First-principles data

| compound | system | theory | remark | formation energy of the F-substituted slab from the clean slab and HF with loss of H2O, per O replaced by 2 F (negative if favourable) [eV] |
|---|---|---|---|---|
| t-Hf0.5Zr0.5O2 (001) slab in vacuum (P42/nmc, 2 cation layers) | orientation referred to a 3.6 Å × 3.6 Å × 5.2 Å cell, cation planes alternately Hf and Zr, 2 surface O per 26 Å² on each face replaced with 2 F apiece | r²SCAN+rVV10 | not checked against measurements; the film left that phase as it relaxed, and what it became depends on the search; the bare film was held to its symmetry | -2.370 |